Formula & Space group & Functional & Remark & Result \\
\hline
ZrTiSn2S2Se6 & Cm & HSE06+D3(BJ) & doubtful: it includes the strain energy of another functional's geometry & TiSnSSe$_{3}$–ZrSnSSe$_{3}$ mixing energy (P3m1 endmembers as reference) 2.308 meV per atom \\
SrZn$_{2}$AlSi & Imm2 & r2SCAN & - & cell volume per atom 19.5 Å³/atom \\